Computed values

K4H2ClBr in P2/m, monoclinic, at 6 GPa | GW (G₀W₀@r²SCAN) | calculated Eg: 7.17 eV
BaLaSn2Ge2 in P-3m1, trigonal | PET-OMat-S (machine-learned potential) (remark: without LO-TO splitting) | highest-frequency Γ mode without LO–TO splitting: 167 cm-1
FeRhSi2 in P4/mmm, tetragonal, constrained to the FeCoSi2 lattice | BLYP | calculated Eg: 0.00 eV
La2GdAl3Te6 in P1, triclinic | TPSSh | net magnetic moment μ: 0.58 μ_B/atom
Ge2MnSe4 in R-3m, rhombohedral, at 2 GPa | HSE12s | calculated Eg: 0.00 eV
NaLi3Br4 in Pm-3m, cubic | HSE06@PBE | calculated Eg: 5.89 eV
AgAl4 in R-3m, rhombohedral, constrained to the CoAl4 lattice | PBEsol+SOC | electronic DOS in a window of about ±0.2 eV centered on the Fermi energy: 0.316 states/eV per atom
PtAgCu3 in R3m | r2SCAN | E_f: 0.01 eV per atom